* initially bare InP(110), after adsorbing 1.4 N per nm², 1.47 nm² cell: r2SCAN+rVV10 (remark: a rebuilt layer, which a real surface needn't reach; from a provisional projection; this coverage is unstable against its neighbours, or a lower structure was missed) mean ICOHP of the intact In–P back bonds before modification, for surface In bonded to 1 N of the added atoms -4.61 eV, final-state average ICOHP of the unbroken back bonds to P of surface In atoms having 1 added N neighbours -4.75 eV